{"formula": "RuCoNi", "sg": "I4mm", "xc": "WC", "remark": "doubtful: it includes the strain energy of another functional's geometry", "heat of formation [eV atom⁻¹]": 0.1}